Sr2Cu3O5 (Cmmm), (100) surface, 3.9 Å film by DFT-PBEsol → surface energy σ 1.05 J m⁻²
monoclinic LuBiO4 (C2/c), (010)-oriented surface, d_slab = 5.5 Å by PBEsol+D3(BJ) (remark: doubtful: it includes the strain energy of another functional's geometry) → surface energy σ 1.85 J m⁻²
tetragonal Cd2HgSSe2 (I-4m2), (100)-oriented surface, d_slab = 6.4 Å by PBEsol+D3 → surface energy σ 0.55 J m⁻²
Hf3Si (Pm-3m), (111) surface, 4.9 Å film by DFT-PBEsol → surface energy σ 1.88 J m⁻²
orthorhombic SrAuIn (Pnma), (100)-oriented surface, d_slab = 7.7 Å by HSE12s (remark: doubtful: it includes the strain energy of another functional's geometry) → surface energy σ 0.78 J m⁻²
trigonal In3AlAs2Sb2 (P3m1), (11-20)-oriented surface, d_slab = 8.8 Å by PET-MAD-S 1.6 (machine-learned potential) → surface energy σ 0.40 J m⁻²
monoclinic IrSb2 (P2_1/c), (010)-oriented surface, d_slab = 6.6 Å by TPSS (remark: doubtful: it includes the strain energy of another functional's geometry) → surface energy σ 1.07 J m⁻²
tetragonal TiV3 (P4/nmm), (001)-oriented surface, d_slab = 12.5 Å by MEAM (force field) → surface energy σ 2.89 J m⁻²
orthorhombic RbNbS3 (Cmc2_1), (110)-oriented surface, d_slab = 12.2 Å by DFT-r2SCAN (remark: doubtful: it includes the strain energy of another functional's geometry) → surface energy σ 0.11 J m⁻²
orthorhombic Ti5Cu (Cmmm), (100)-oriented surface, d_slab = 6.0 Å by DFT-r2SCAN → surface energy σ 1.91 J m⁻²
orthorhombic IrGeP (Pmn2_1), (100)-oriented surface, d_slab = 10.1 Å by DFT-r2SCAN → surface energy σ 1.75 J m⁻²
Hf2MoZn2 (Cmmm), (100) surface, 3.6 Å film by DFT-PBEsol → surface energy σ 1.97 J m⁻²
AuAl (P63/mcm), (0001) surface, 7.1 Å film by DFT-r2SCAN → surface energy σ 1.04 J m⁻²
monoclinic LaAgCu (C2/m), (001)-oriented surface, d_slab = 11.5 Å by WC (remark: doubtful: it includes the strain energy of another functional's geometry) → surface energy σ 1.20 J m⁻²
hR6-calcium disilicide, (11-20)-oriented surface, d_slab = 5.8 Å by DFT-PBEsol → surface energy σ 0.89 J m⁻²
FeAsSe (P21/c), (010) surface, 8.7 Å film by DFT-HSE06 (remark: doubtful: it includes the strain energy of another functional's geometry) → surface energy σ 1.13 J m⁻²